[Boltzmann equation in the hybrid HSE06] ZnAlSbTe [R3m], temperature: 300: orientationally averaged κ_ph at room temperature from the BTE with HSE06 force constants = 15.43 W/(m K), smallest principal value of the HSE06 BTE lattice thermal conductivity tensor at room temperature = 14.28 W/(m K), max/min LTC anisotropy at room temperature (DFT-HSE06 + BTE) = 1.12, HSE06-BTE average phonon linewidth normalized by frequency at room temperature = 0.63 %
[Boltzmann equation in the hybrid HSE06] orthorhombic BeB2C2 [Pmmn, No. 59], temperature: 300: orientationally averaged κ_ph at room temperature from the BTE with HSE06 force constants = 138.55 W/(m K), smallest principal value of the HSE06 BTE lattice thermal conductivity tensor at room temperature = 47.73 W/(m K), max/min LTC anisotropy at room temperature (DFT-HSE06 + BTE) = 3.88, HSE06-BTE average phonon linewidth normalized by frequency at room temperature = 0.38 %, proportion of lattice thermal conductivity due to interband phonon tunnelling at room temperature (Boltzmann transport, HSE06) = 0.42 %
[Boltzmann equation in the hybrid HSE06+D3] monoclinic Sn(SO4)2 [C2/c, No. 15], temperature: 300: orientationally averaged κ_ph at room temperature from the BTE with HSE06 force constants = 1.24 W/(m K), HSE06-BTE average phonon linewidth normalized by frequency at room temperature = 4.61 %, proportion of lattice thermal conductivity due to interband phonon tunnelling at room temperature (Boltzmann transport, HSE06) = 18.92 %
[Boltzmann equation in the hybrid HSE06] Mg5Se4S [Immm], temperature: 300: orientationally averaged κ_ph at room temperature from the BTE with HSE06 force constants = 5.17 W/(m K), smallest principal value of the HSE06 BTE lattice thermal conductivity tensor at room temperature = 4.72 W/(m K), max/min LTC anisotropy at room temperature (DFT-HSE06 + BTE) = 1.22, HSE06-BTE average phonon linewidth normalized by frequency at room temperature = 3.70 %, proportion of lattice thermal conductivity due to interband phonon tunnelling at room temperature (Boltzmann transport, HSE06) = 7.10 %
[Boltzmann equation in the hybrid HSE06] trigonal ZnHfN2 [P3m1, No. 156], temperature: 300, grain: 2: orientationally averaged κ_ph at room temperature from the BTE with HSE06 force constants = 10.09 W/(m K), smallest principal value of the HSE06 BTE lattice thermal conductivity tensor at room temperature = 9.11 W/(m K), max/min LTC anisotropy at room temperature (DFT-HSE06 + BTE) = 1.16, HSE06-BTE average phonon linewidth normalized by frequency at room temperature = 2.91 %, proportion of lattice thermal conductivity due to interband phonon tunnelling at room temperature (Boltzmann transport, HSE06) = 2.04 %, average lattice thermal conductivity at room temperature for a grain size of 2 nm (BTE, HSE06) = 1.46 W/(m K)
[Boltzmann equation in the hybrid HSE06] monoclinic TlSbO4 [P21/c, No. 14], temperature: 300: orientationally averaged κ_ph at room temperature from the BTE with HSE06 force constants = 7.98 W/(m K), smallest principal value of the HSE06 BTE lattice thermal conductivity tensor at room temperature = 6.54 W/(m K), max/min LTC anisotropy at room temperature (DFT-HSE06 + BTE) = 1.54, HSE06-BTE average phonon linewidth normalized by frequency at room temperature = 1.53 %, proportion of lattice thermal conductivity due to interband phonon tunnelling at room temperature (Boltzmann transport, HSE06) = 3.31 %
[Boltzmann equation in the hybrid HSE06] orthorhombic K2PdAs2 [Cmcm, No. 63], temperature: 300: orientationally averaged κ_ph at room temperature from the BTE with HSE06 force constants = 0.693 W/(m K), smallest principal value of the HSE06 BTE lattice thermal conductivity tensor at room temperature = 0.61 W/(m K), max/min LTC anisotropy at room temperature (DFT-HSE06 + BTE) = 1.36, HSE06-BTE average phonon linewidth normalized by frequency at room temperature = 5.18 %, proportion of lattice thermal conductivity due to interband phonon tunnelling at room temperature (Boltzmann transport, HSE06) = 14.89 %
[Boltzmann equation in the hybrid HSE06] rhombohedral MgZrO3 [R-3, No. 148], temperature: 300: orientationally averaged κ_ph at room temperature from the BTE with HSE06 force constants = 8.64 W/(m K), smallest principal value of the HSE06 BTE lattice thermal conductivity tensor at room temperature = 8.58 W/(m K), max/min LTC anisotropy at room temperature (DFT-HSE06 + BTE) = 1.02, mean phonon Γ/ω (HSE06, 300 K) = 2.0 %, proportion of lattice thermal conductivity due to interband phonon tunnelling at room temperature (Boltzmann transport, HSE06) = 4.85 %